DD-PBE0 on HSE06 geometries gives the Zn$_{\mathrm{Si}}$-V$_{\mathrm{Si}}$ complex in c-Si (charge -2, spin 1, about C3v symmetry, nucleus: Si with 3 Si at 2.37 Å, with the most spin, mean of 3 alike) (remark: the isotropic part lacks core polarization) a ²⁹Si a$_{iso}$ of -215 MHz and an anisotropic part b of the silicon-29 hyperfine interaction (where A∥ = a + 2b) of -15.8 MHz.